Computed values

With r2SCAN+rVV10, from the optical spectrum, we obtain for HoNi2Ge2 [I4/mmm] a conduction-electron plasma energy of 5.02 eV.
With HSE06, we obtain for Tm5Pt2Te2 [Cmcm] a ρ_calc of 10.76 g/cm³ and an energy above the convex hull of competing phases of 54 meV atom⁻¹.
With r²SCAN, we obtain for La7Rh5 [Cm] a K_0 of 35 GPa.
With r2SCAN, for the best-conducting or the mean polarisation, we obtain for Pd2Al [Pnma] (remark: above a zero of ε1 at 4.18 eV that is too damped to count) a lowest plasmon energy (best-conducting or mean polarization) of 15.68 eV.